DFT results

We ran r2SCAN on SnHgS2 (R-3m) (remark: doubtful: the gap is so narrow that the bands may be inverted) and found that its directional harmonic mean hole mass ⟨1/mh*⟩⁻¹ is 0.715 m_e. When Na2YAsO4 (P2/m) is calculated with PBEsol, the directional harmonic mean hole mass ⟨1/mh*⟩⁻¹ is 0.995 m_e, the polycrystalline shear modulus in the Voigt-Reuss-Hill approximation is 55.91 GPa, the VRH Young's modulus is 139.8 GPa, the Poisson's ratio (Voigt–Reuss–Hill average) is 0.251 and the polycrystalline longitudinal sound velocity is 6.166 km s⁻¹. When BAl4As4Sb (Imm2) is calculated with PBEsol (remark: doubtful: the gap is so narrow that the bands may be inverted), the directional harmonic mean hole mass ⟨1/mh*⟩⁻¹ is 0.352 m_e. We ran BEEF-vdW on Cu2CdSiO4 (C2/m) (remark: doubtful) and found that its directional harmonic mean hole mass ⟨1/mh*⟩⁻¹ is 2.182 m_e. When Sr5BaO6 (C2/m) is calculated with r2SCAN (remark: doubtful), the directional harmonic mean hole mass ⟨1/mh*⟩⁻¹ is 1.172 m_e. When CdAlPSe (R3m) is calculated with BEEF-vdW, the directional harmonic mean hole mass ⟨1/mh*⟩⁻¹ is 0.309 m_e. When Sr3TiSn2O9 (P-3m1) is calculated with HSE06, the directional harmonic mean hole mass ⟨1/mh*⟩⁻¹ is 1.053 m_e, the polycrystalline shear modulus in the Voigt-Reuss-Hill approximation is 104.5 GPa, the VRH Young's modulus is 261.5 GPa, the stiffness matrix element C11 is 312.5 GPa, the stiffness matrix element C12 is 106.3 GPa and the stiffness matrix element C13 is 108.9 GPa. When BNbO4 (F-43m) is calculated with LDA (remark: doubtful), the directional harmonic mean hole mass ⟨1/mh*⟩⁻¹ is 1.902 m_e. When SrHfF6 (Fm-3m) is calculated with mBEEF (remark: doubtful), the directional harmonic mean hole mass ⟨1/mh*⟩⁻¹ is 6.476 m_e. When GaSbO4 (F-43m) is calculated with PBEsol (remark: doubtful), the directional harmonic mean hole mass ⟨1/mh*⟩⁻¹ is 2.535 m_e. When Rb2SeCl4I2 (I4/mmm) is calculated with PBEsol (remark: doubtful), the directional harmonic mean hole mass ⟨1/mh*⟩⁻¹ is 0.953 m_e. We ran PBEsol on BaSrTe2 (R3m) and found that its directional harmonic mean hole mass ⟨1/mh*⟩⁻¹ is 0.338 m_e, its polycrystalline shear modulus in the Voigt-Reuss-Hill approximation is 17.50 GPa, its VRH Young's modulus is 44.64 GPa, its stiffness matrix element C11 is 50.45 GPa and its stiffness matrix element C12 is 23.23 GPa. We ran LDA on AgAlSiTeSe3 (P1) (remark: doubtful) and found that its directional harmonic mean hole mass ⟨1/mh*⟩⁻¹ is 1.349 m_e. We ran r2SCAN on SrAl2Se4 (P4/nbm) and found that its directional harmonic mean hole mass ⟨1/mh*⟩⁻¹ is 0.760 m_e, its polycrystalline shear modulus in the Voigt-Reuss-Hill approximation is 21.28 GPa, its VRH Young's modulus is 52.81 GPa, its stiffness matrix element C11 is 50.44 GPa, its stiffness matrix element C12 is 21.82 GPa and its stiffness matrix element C13 is 17.63 GPa. We ran r2SCAN on K2Cd2STe2 (C2/m) and found that its directional harmonic mean hole mass ⟨1/mh*⟩⁻¹ is 0.539 m_e. We ran PBEsol on LiNbRhGa (F-43m) and found that its directional harmonic mean hole mass ⟨1/mh*⟩⁻¹ is 0.255 m_e, its polycrystalline shear modulus in the Voigt-Reuss-Hill approximation is 82.75 GPa, its VRH Young's modulus is 213.2 GPa, its stiffness matrix element C11 is 229.7 GPa and its stiffness matrix element C12 is 137.2 GPa. When Pb2ClF5 (I4mm) is calculated with vdW-DF (remark: doubtful: it relaxed to a cell whose proportions differ from the given one's by over 8%), the directional harmonic mean hole mass ⟨1/mh*⟩⁻¹ is 8.297 m_e, the highest zone-center phonon frequency of the computed cell is 449.0 cm⁻¹ and the formation energy referenced to the Fm-3m phases of PbF3 and PbCl3 is -30.37 meV per atom. When GaHI (Immm) is calculated with PBEsol, the directional harmonic mean hole mass ⟨1/mh*⟩⁻¹ is 0.306 m_e. When Pb2Cd2SeTe3 (Pm) is calculated with r2SCAN+rVV10, the directional harmonic mean hole mass ⟨1/mh*⟩⁻¹ is 0.653 m_e. When Cs3AuCl2 (I4/mmm) is calculated with WC, the directional harmonic mean hole mass ⟨1/mh*⟩⁻¹ is 0.794 m_e. When TiSi4C5 (P3m1) is calculated with r2SCAN (remark: doubtful), the directional harmonic mean hole mass ⟨1/mh*⟩⁻¹ is 0.928 m_e. We ran LDA on MgHgZn2Se4 (R3m) (remark: doubtful: the gap is so narrow that the bands may be inverted) and found that its directional harmonic mean hole mass ⟨1/mh*⟩⁻¹ is 0.136 m_e. When TeAsBr (P3m1) is calculated with LDA, the directional harmonic mean hole mass ⟨1/mh*⟩⁻¹ is 0.493 m_e, the polycrystalline shear modulus in the Voigt-Reuss-Hill approximation is 21.01 GPa, the VRH Young's modulus is 52.50 GPa, the stiffness matrix element C11 is 83.67 GPa and the stiffness matrix element C12 is 21.67 GPa. We ran PBEsol on K2SBr6 (Fm-3m) (remark: doubtful) and found that its directional harmonic mean hole mass ⟨1/mh*⟩⁻¹ is 0.925 m_e. We ran r2SCAN on Mg2Cd2ZnTe5 (Imm2) and found that its directional harmonic mean hole mass ⟨1/mh*⟩⁻¹ is 0.338 m_e. When Ag3C3N3TeS2 (Cm) is calculated with LDA, the directional harmonic mean hole mass ⟨1/mh*⟩⁻¹ is 0.532 m_e and the formation energy referenced to the R3m phases of AgCNS and AgCNTe is 2.810 meV per atom. When AgInSiSe4 (I-4) is calculated with PBEsol, the directional harmonic mean hole mass ⟨1/mh*⟩⁻¹ is 0.353 m_e, the polycrystalline shear modulus in the Voigt-Reuss-Hill approximation is 19.18 GPa, the VRH Young's modulus is 48.68 GPa, the stiffness matrix element C11 is 52.09 GPa and the stiffness matrix element C12 is 27.54 GPa. We ran HSE06 on Sr2SeF2 (I4/mmm) (remark: doubtful) and found that its directional harmonic mean hole mass ⟨1/mh*⟩⁻¹ is 0.819 m_e. We ran TASK on Na3Cd2Cl7 (I4/mmm) (remark: doubtful) and found that its directional harmonic mean hole mass ⟨1/mh*⟩⁻¹ is 2.760 m_e. We ran HLE17 on Rb3AgI2 (Immm) and found that its directional harmonic mean hole mass ⟨1/mh*⟩⁻¹ is 2.061 m_e. When Cs4Li4Te3Se (I4mm) is calculated with optB88-vdW, the directional harmonic mean hole mass ⟨1/mh*⟩⁻¹ is 0.825 m_e. When MgCdZnSeS2 (C2) is calculated with PBEsol, the directional harmonic mean hole mass ⟨1/mh*⟩⁻¹ is 0.412 m_e, the polycrystalline shear modulus in the Voigt-Reuss-Hill approximation is 20.27 GPa, the VRH Young's modulus is 54.76 GPa, the highest zone-center phonon frequency of the computed cell is 354.6 cm⁻¹, the formation energy referenced to the Imm2 phases of MgCdZnS3 and MgCdZnSe3 is 0.947 meV per atom and the Poisson's ratio (Voigt–Reuss–Hill average) is 0.351.